Calculated properties

Experimentally, Te (hexagonal, P3121) has a work function of 4.95 eV. Within r²SCAN+SOC, the (001) facet of cubic Te (Pm-3m) (9.7 Å film) (remark: doubtful) is found to have a workfunction of 4.44 eV. Within r2SCAN, the (100) facet of monoclinic In3Ga2Sn2 (C2/m) (10.2 Å film) is found to have a workfunction of 4.08 eV. The (10-10) facet of hexagonal AuIn (P63/mmc) (7.4 Å film) was studied in HSE06 (remark: doubtful), where its workfunction equals 3.88 eV. Within optB86b-vdW, the (001) facet of monoclinic Pd5Au2Zn2 (C2/m) (11.3 Å film) is found to have a workfunction of 5.26 eV.